Formula & System & Theory & Remark & Average Born effective charge of Pb along the a axis [e] & Average Born effective charge of Pb along the b axis [e] & Mean lead Born dynamical charge along c [e] & Average Born effective charge of Ti along the a axis [e] & Average Born effective charge of Ti along the b axis [e] & Mean titanium Born dynamical charge along c [e] \\
\hline
PbTiO₃ with the perovskite structure & (001)-oriented film under -2% biaxial strain, space group P4mm, pseudocubic setting with a ≤ b & PBEsol on r²SCAN+rVV10 geometries & not checked against measurements & 3.74 & 3.74 & 3.47 & 6.16 & 6.16 & 5.31 \\